initially bare monoclinic HfO2(-111), then modified (O replaced by 2 Cl: 0.8 per nm²), recoil ejection of HfCl from the surface, kick along the outward normal to the group HfCl as a whole with ligands that it shared with its neighbours, which has 5 Hf-O, 1 Hf-Cl and 1 Cl-Hf bonds to the surface and whose Hf lies 1.77 Å below the highest atom, 1.31 nm² cell at 0 K, one trajectory after a recoil of 19.6 eV by r²SCAN molecular dynamics (remark: may be off, as the trajectory didn't conserve energy well) → ΔE_pot at 150.36 fs 13.23 eV, ΔE_pot at 199.95 fs 12.83 eV, ΔE_pot at 243.04 fs 12.93 eV, ΔE_pot at 290.26 fs 14.83 eV, ΔE_pot at 348.41 fs 14.97 eV